Computed values

Compound; Symmetry; System; Theory; Result
wurtzite GaN; -; Fe–Be defect pair (Fe_Ga–Be_i), charge +1, Cs symmetry, atom: the defect's Be, with 3 N, 1 Fe and 3 Ga as neighbours; DFT (r2SCAN); "single-atom (Einstein) wavenumber (stiffest axis, with all other atoms held) 809 cm-1; single-atom (Einstein) wavenumber (middle axis, with all other atoms held) 608 cm-1; single-atom (Einstein) wavenumber (softest axis, with all other atoms held) 479 cm-1"
monoclinic HfO2; -; Li dopant on a Hf site (LiHf), charge -1, C1 symmetry, atom: the defect's O, with 1 O, 1 Li and 1 Hf as neighbours; DFT (r2SCAN); "single-atom (Einstein) wavenumber (stiffest axis, with all other atoms held) 629 cm-1; single-atom (Einstein) wavenumber (middle axis, with all other atoms held) 396 cm-1; single-atom (Einstein) wavenumber (softest axis, with all other atoms held) 262 cm-1"
bixbyite Sc2O3; -; Al–Al defect pair (AlSc–AlSc), charge +1, C1 symmetry, atom: the defect's Al with the shorter distance to its nearest O, with 5 O as neighbours; RPBE at r²SCAN's lattice; single-atom (Einstein) wavenumber (stiffest axis, with all other atoms held) 384 cm-1
ZrHfO4; Pc; C–Sr defect pair (CO–SrHf), polar orthorhombic phase, Hf and Zr in alternate (001) planes, charge -1, at a 3-fold site of O, C1 symmetry, atom: the defect's C, with 1 O, 2 Hf, 1 Zr and 1 Sr as neighbours; DFT (r2SCAN); "single-atom (Einstein) wavenumber (stiffest axis, with all other atoms held) 755 cm-1; single-atom (Einstein) wavenumber (middle axis, with all other atoms held) 699 cm-1; single-atom (Einstein) wavenumber (softest axis, with all other atoms held) 400 cm-1"